Computed values

Al4S3Se3 [P2/m, no. 10] by TASK (remark: doubtful) -> effective mass of electrons 0.34 m₀
LiCdH2 [P4/mmm, no. 123] by DFT (r2SCAN) -> near-Fermi-level density of states (DOS, window half-width ≈ 0.2 eV) 0.163 states/eV per atom, average band velocity magnitude at EF 9.167 10⁵ m/s
Rb3CrV2O8 [P-3m1, no. 164] by PBE+U -> a-axis length 5.802 Å, cell parameter along the c axis 7.947 Å
HfZrO4 [I-4m2, no. 119] by optB88-vdW -> V/N 14.4 Å3/atom
LiAgO [I4/mmm, no. 139], initial symmetry I-4m2 by DFT (LDA) (remark: doubtful: it includes the strain energy of another functional's geometry) -> formation energy from the elements -1.20 eV per atom
In4P3As [R-3m, no. 166], -2.4% biaxial strain parallel to (10-10) by DFT-PBEsol -> a-axis length 3.936 Å, cell parameter along the c axis 37.35 Å, ρ_calc 6.388 g/cc, average nearest-neighbor distance ⟨dNN⟩ 2.705 Å, minimum first-shell distance around P 2.690 Å, maximum first-shell bond length around phosphorus 2.788 Å
GeSc2SeTe3, freestanding sheet by DFT-PBE -> average nearest-neighbor distance ⟨dNN⟩ 2.823 Å, separation of the outermost nuclei along the surface normal 10.69 Å, a-axis length 4.019 Å, average nearest-neighbor distance at the 6-coordinate Sc site 2.858 Å
Ge3SiO8 [C2, no. 5] by DFT (r2SCAN) -> directionally averaged hole effective mass (harmonic mean) 2.693 m₀
SiGe [R3m, no. 160], +1% biaxial strain parallel to (0001) by Tersoff (force field) -> frequency of the lowest Γ-point optical mode (negative values denote imaginary frequencies) 170.1 1/cm
CdMgTe2 [P3m1, no. 156] by PET-OMAD-S (machine-learned potential) -> V/N 33.8 Å3/atom
W3MoO12 [Pmm2, no. 25] by DFT-PBE (remark: doubtful) -> directionally averaged hole effective mass (harmonic mean) 1.684 m₀
Ge2Si [C2/m, no. 12], -0.5% biaxial strain parallel to (001) by GW (G0W0@PBEsol) -> computed min. direct gap 1.492 eV
CdZn3O4 [Cm, no. 8], +0.75% biaxial strain parallel to (001) by DFT-PBE -> a-axis length 10.97 Å, b lattice parameter 6.802 Å, cell parameter along the c axis 7.973 Å, ρ_calc 5.706 g/cc, average nearest-neighbor distance ⟨dNN⟩ 2.033 Å, minimum first-shell distance around Zn 1.987 Å
HfNbCN [P4/mmm, no. 123] by MS2 -> near-Fermi-level density of states (DOS, window half-width ≈ 0.2 eV) 0.357 states/eV per atom, average band velocity magnitude at EF 7.841 10⁵ m/s
Nb2W3C2N3 [P-6m2, no. 187] by DFT (r2SCAN) -> V/N 10.7 Å3/atom
wurtzite MgTe [P63mc] by DFT (LDA) -> computed bandgap 2.43 eV [measured: band gap = 3.49 eV (β, wurtzite, direct)]